[r2SCAN+D3(BJ)] monoclinic W₃MoSe₂Te₆ (Pm), (001) in-plane biaxial strain of -3%: a-axis lattice constant = 5.963 Å, lattice parameter b = 3.341 Å, unit cell dimension c = 14.29 Å, ρ = 9.162 g/cm³, ⟨d_NN⟩ = 2.661 Å, smallest first-neighbour distance of tellurium = 2.688 Å